Simulation summary

| crystal | functional | remark | result |
|---|---|---|---|
| P-3m1 Sc2C(0001) on Pbcn MgNb2O6(100) | r²SCAN+rVV10 | this method failed a lab check: work of separation | work of separation 3.93 J/m2 |
| C2/c LaNbO4(010) on Pca21 HfO2(210) | r²SCAN+rVV10 | - | work of separation 1.92 J/m2; shortest interatomic distance across the interface 2.14 Å; interface dipole potential -0.07 eV |
| R-3m Sb2Te2Se(0001) on top of R-3 MgTiO3(0001) | r²SCAN+rVV10 | - | work of separation 0.38 J/m2; shortest interatomic distance across the interface 3.06 Å; interface dipole potential -0.25 eV |
| P-4m2 Si3Ge(112) [diamond structure (110)] on F-43m BeTe(110) | r²SCAN+rVV10 | - | work of separation 1.78 J/m2; shortest interatomic distance across the interface 2.23 Å; interface dipole energy 0.56 eV |